Compound, Symmetry, System, Method, Remark, Surface energy σ [J/m^2], experiment
ZrPtSi, F-43m, "(110) surface, 6.5 Å film", rSCAN, doubtful: it includes the strain energy of another functional's geometry, 2.13, -
TiNbGe4, F222, "(110) surface, 8.6 Å film", r²SCAN, -, 1.83, -
carborundum, No. 40, "(100) facet, d_slab = 5.7 Å", optB86b-vdW, doubtful: it includes the strain energy of another functional's geometry, 0.17, SiC (phase not stated): mean surface energy = 2.8 J/m² (ceramic)
CoPtGeSi, No. 31, "(100) facet, d_slab = 7.0 Å", GGA-PBEsol, -, 1.98, -
In2Al2N3P, Cm, "(010) surface, 5.3 Å film", MACE-MPA-0+D3(BJ) (machine-learned potential), -, 1.44, -
V2RuCoSi2, No. 31, "(100) facet, d_slab = 5.5 Å", GGA-PBE, -, 2.61, -
SiCO4, No. 20, "(110) facet, d_slab = 4.5 Å", RPBE, doubtful: it includes the strain energy of another functional's geometry, 0.37, -
HfZr2N3, No. 12, "(010) facet, d_slab = 4.8 Å", MACE-MPA-0 (machine-learned potential), -, 2.64, -
B2 nickel monoaluminide, No. 221, "(110) facet, d_slab = 12.1 Å", GGA-PBE, -, 1.71, -
MgZnO2, Pmc21, "(010) surface, 22.4 Å film", rigid-ion Morse (force field), -, 1.22, -
ZrGeTe, No. 129, "(100) facet, d_slab = 3.9 Å", GGA-PBEsol, -, 0.95, -
ordered Ta0.5Nb0.5C, No. 123, "(110) facet, d_slab = 4.4 Å", r²SCAN, doubtful: it includes the strain energy of another functional's geometry, 1.68, -
PdNiGe2, Pmn21, "(100) surface, 7.0 Å film", GGA-PBE, doubtful: it includes the strain energy of another functional's geometry, 1.22, -
palladium ditelluride, No. 205, "(111) facet, d_slab = 7.6 Å", GGA-PBEsol, -, 0.59, -
AgFeAs, No. 129, "(001) facet, d_slab = 18.3 Å", LDA, doubtful, 1.01, -
Nb2WMo2, No. 42, "(010) facet, d_slab = 9.1 Å", MACE-MPA-0 (machine-learned potential), -, 2.59, -
wurtzite aluminium nitride, No. 186, "(10-10) facet, d_slab = 13.5 Å", GGA-PBE, doubtful: it includes the strain energy of another functional's geometry, 2.19, -
ordered Mg0.75Zn0.25O, No. 166, "(11-20) facet, d_slab = 6.0 Å", GGA-PBEsol, -, 2.05, -
BaPtSi3, No. 107, "(100) facet, d_slab = 4.4 Å", MACE-MPA-0 (machine-learned potential), -, 0.70, -
PdSeS, No. 29, "(010) facet, d_slab = 11.7 Å", GGA-PBEsol, -, 0.60, -
Ti3NbAl2C2, No. 156, "(11-20) facet, d_slab = 7.7 Å", GGA-PBE, -, 2.49, -
PtNiGe2, No. 26, "(010) facet, d_slab = 6.0 Å", GGA-PBE, doubtful: it includes the strain energy of another functional's geometry, 1.55, -
beta-elemental tin, No. 141, "(100) facet, d_slab = 11.9 Å", PET-OMAD-S (machine-learned potential), -, 0.45, Sn (I41/amd): mean surface energy = 0.68 J/m² (polycrystal)
PdSb2, Pa-3, "(001) surface, 9.8 Å film", SevenNet-0 (machine-learned potential), -, 0.27, -
Y2ScAlO6, P-6m2, "(11-20) surface, 5.3 Å film", LDA, doubtful: it includes the strain energy of another functional's geometry, 1.49, -
VMoN2, No. 164, "(10-10) facet, d_slab = 9.7 Å", PET-OMat-S (machine-learned potential), -, 1.86, -
CuZn3, No. 194, "(0001) facet, d_slab = 6.4 Å", GGA-PBE, -, 0.84, -
RuPt, No. 187, "(11-20) facet, d_slab = 6.8 Å", r²SCAN, -, 2.47, -
ordered Na0.5Li0.5SbSe2, No. 8, "(010) facet, d_slab = 14.3 Å", PET-OMat-S (machine-learned potential), -, 0.13, -
GaAlO3, No. 148, "(11-20) facet, d_slab = 9.8 Å", LDA, doubtful: it includes the strain energy of another functional's geometry, 2.08, -
SrHfRu4Si4, No. 12, "(010) facet, d_slab = 4.1 Å", GGA-PBEsol, -, 2.14, -
ordered Zr0.5Ti0.5WN, No. 38, "(010) facet, d_slab = 10.6 Å", GGA-PBE, "doubtful: the cells may differ in a second way, such as a distortion that only some of them made, so their differences needn't come from the stated change", 2.21, -